Calculated properties

compound; symmetry; method; result
La3FeAl3Ge2; P-62m; r2SCAN; "aluminum electric field gradient (Vzz) -2.23 ×10²¹ V/m²; asymmetry parameter of the electric field gradient at Al 0.10; Al quadrupolar coupling constant CQ (absolute value) 7.90 MHz; highest zero-field quadrupole resonance frequency of the Al nuclei 2.36 MHz; germanium electric field gradient (Vzz) -11.9 ×10²¹ V/m²; asymmetry parameter of the electric field gradient at Ge 0.00"
Y₂CuAgGa₂; P3m1; r2SCAN; "copper electric field gradient (Vzz) 6.80 ×10²¹ V/m²; asymmetry parameter of the electric field gradient at Cu 0.00; Cu quadrupolar coupling constant CQ (absolute value) 36.1 MHz; highest zero-field quadrupole resonance frequency of the Cu nuclei 18.1 MHz; silver electric field gradient (Vzz) 16.6 ×10²¹ V/m²; asymmetry parameter of the electric field gradient at Ag 0.00"
CaLaAuTe₃; P2₁/m; r²SCAN+rVV10; "calcium electric field gradient (Vzz) -1.31 ×10²¹ V/m²; asymmetry parameter of the electric field gradient at Ca 0.39; Ca quadrupolar coupling constant CQ (absolute value) 1.29 MHz; highest zero-field quadrupole resonance frequency of the Ca nuclei 0.272 MHz; lanthanum electric field gradient (Vzz) -1.27 ×10²¹ V/m²; asymmetry parameter of the electric field gradient at La 0.84"
Ti₄GaSiC₂; P-6m2; r2SCAN; "carbon electric field gradient (Vzz) 0.21 ×10²¹ V/m²; asymmetry parameter of the electric field gradient at C 0.00"
GdAg₂FeO₄; P-3m1; r²SCAN+U; "silver electric field gradient (Vzz) -19.6 ×10²¹ V/m²; asymmetry parameter of the electric field gradient at Ag 0.01; gadolinium electric field gradient (Vzz) 7.79 ×10²¹ V/m²; asymmetry parameter of the electric field gradient at Gd 0.07; Gd quadrupolar coupling constant CQ (absolute value) 239 MHz; highest zero-field quadrupole resonance frequency of the Gd nuclei 120 MHz"
Gd₄FeO₄Se₄; C2/m; r2SCAN; "iron electric field gradient (Vzz) -7.63 ×10²¹ V/m²; asymmetry parameter of the electric field gradient at Fe 0.12"
Pd₂Pt₃Zn₂; C2/m; r2SCAN; "palladium electric field gradient (Vzz) -2.29 ×10²¹ V/m²; asymmetry parameter of the electric field gradient at Pd 0.20; Pd quadrupolar coupling constant CQ (absolute value) 36.5 MHz; highest zero-field quadrupole resonance frequency of the Pd nuclei 10.9 MHz; zinc electric field gradient (Vzz) 2.46 ×10²¹ V/m²; asymmetry parameter of the electric field gradient at Zn 0.45"
NaY₂PaSe₆; R3; r²SCAN+rVV10; "sodium electric field gradient (Vzz) 0.26 ×10²¹ V/m²; asymmetry parameter of the electric field gradient at Na 0.00; Na quadrupolar coupling constant CQ (absolute value) 0.663 MHz; highest zero-field quadrupole resonance frequency of the Na nuclei 0.331 MHz; protactinium electric field gradient (Vzz) -4.50 ×10²¹ V/m²; asymmetry parameter of the electric field gradient at Pa 0.00"